With PBEsol ΔSCF on r2SCAN+rVV10 geometries, we obtain for a surface Zn atom (bonded to 3 O, and to N of the adsorbate; 0.1 Å above the adsorbate-free surface's top heavy atom; one of 2 alike) beside the adsorbed product of the step SiH2(NEt2)2 → SiH2(NEt2)* + NEt2* on clean wurtzite ZnO(10-10) (at a coverage of 0.75/nm²) (remark: its lab check passed, but had no case like this; its calibration, in a metal, may not carry over; the product may have lower forms) a core-level Zn 2p3/2 binding energy (from the vacuum level of the adsorbate-free surface, calibrated to one measured line) of 1026.03 eV.